Simulation summary

Na2Al2As2O7 (P-3m1); DFT-HSE06; calculated electronic band gap: 5.49 eV
Na3NbSe4 (R3c); DFT-PBE; calculated electronic band gap: 1.34 eV
Bi2OClF3 (C2/m); DFT-r2SCAN; calculated electronic band gap: 4.11 eV
Tl3PaTe4 (I-43m); DFT-HSE06; calculated electronic band gap: 0.71 eV